Computed values

[MACE-MPA-0 (machine-learned potential)] TiVNbCo9 [P4mm] (remark: without LO-TO splitting): highest optical phonon frequency at Γ = 280 1/cm
[MACE-MPA-0 (machine-learned potential)] O6 Ru1 Sn1 Sr2 [P4/mmm] (remark: without LO-TO splitting): highest optical phonon frequency at Γ = 742 1/cm
[Tersoff (force field)] ordered Ge0.125Si0.875 [P-4m2] (remark: without LO-TO splitting): highest optical phonon frequency at Γ = 529 1/cm
[PBE] ordered In0.25Ga0.25Al0.5N [P-42m], at 2.5 GPa (remark: without LO-TO splitting): highest optical phonon frequency at Γ = 664 1/cm